Simulation summary

At the an independent-particle absorption spectrum with spin-orbit coupling (r²SCAN, with HSE06's shift) level, SbB3S6 in P-1, no. 2 (gap: HSE06, wavelength: 589, thickness: 500) shows a calculated height of the onset of absorption above the band gap with spin-orbit coupling of 0.05 eV, a refractive index at 589 nm with spin-orbit coupling of 2.40 and a birefringence at 589 nm with spin-orbit coupling of 0.608. According to an independent-particle absorption spectrum with spin-orbit coupling (r²SCAN, with HSE06's shift), Ni2Cs4Te5S in P1, no. 1 (gap: HSE06, wavelength: 589, thickness: 500) has a calculated height of the onset of absorption above the band gap with spin-orbit coupling of 0.02 eV, a refractive index at 589 nm with spin-orbit coupling of 3.25 and a birefringence at 589 nm with spin-orbit coupling of 2.132.